DFT results

1. NaBi3Se4 (Pm-3m): r²SCAN+rVV10 density 7.41 g/cm³, energy above competing phases 119 meV/atom, cohesive energy 2.94 eV/atom, states at Fermi level 0.63 per eV per atom
2. Ba3Pb3Ti5GeO18 (Cm): r2SCAN density 6.92 g/cm³, energy above competing phases 26 meV/atom, cohesive energy 5.90 eV/atom
3. Rb2WO2F4 (Cm): r2SCAN density 5.11 g/cm³, energy above competing phases -69 meV/atom, cohesive energy 4.97 eV/atom
4. ScCm7Mo6O30 (R-3): r²SCAN+U density 8.49 g/cm³, energy above competing phases 25 meV/atom
5. Ca2SnSiO4I2 (P-1): r²SCAN+rVV10 density 4.45 g/cm³, cohesive energy 5.19 eV/atom
6. ScSe2 (Pnnm): r2SCAN density 4.59 g/cm³, cohesive energy 4.61 eV/atom
7. Li6Zn2In4Ga8Se12S5 (P3m1): r²SCAN+rVV10 density 4.51 g/cm³, energy above competing phases 40 meV/atom, cohesive energy 3.45 eV/atom
8. Cu5Ga2Al3O10 (R-3m): r2SCAN density 5.63 g/cm³, energy above competing phases 9 meV/atom, cohesive energy 5.18 eV/atom
9. Hf2B2N (P-6m2): r2SCAN density 12.25 g/cm³, energy above competing phases 68 meV/atom, cohesive energy 7.32 eV/atom, states at Fermi level 0.27 per eV per atom
10. LiTcGa2 (Fm-3m): r2SCAN density 7.33 g/cm³, energy above competing phases 159 meV/atom, cohesive energy 3.54 eV/atom, states at Fermi level 0.39 per eV per atom
11. CdSbO2Br (Cmcm): r2SCAN density 6.32 g/cm³, energy above competing phases 63 meV/atom, cohesive energy 3.37 eV/atom
12. ordered W0.5Mo0.5O3 (P21/c), NM calculation: r2SCAN density 5.85 g/cm³, cohesive energy 6.02 eV/atom